## Sr5V6O18 in Pc
r2SCAN results
heat of formation: -2.9 eV atom⁻¹

## Fe6AlSi in P4/mmm, (111) facet
r2SCAN results
surface energy σ: 2.4 J m-2

## HfMnNiZn2Ge4 in P-4m2
r2SCAN results
heat of formation: -0.2 eV atom⁻¹

## RbK2I2 in P4/nmm, (110) surface
r²SCAN+rVV10 results
surface energy σ: 0.1 J m-2